Ca2Zn7 in R-3m was studied in DFT-r2SCAN, where its ρλ figure of merit along the worst transport axis equals 25.2 ×10⁻¹⁶ Ω m².
Sc4RuGa3 in P4/mmm was studied in DFT-r2SCAN, where its ρλ figure of merit along the worst transport axis equals 28.0 ×10⁻¹⁶ Ω m².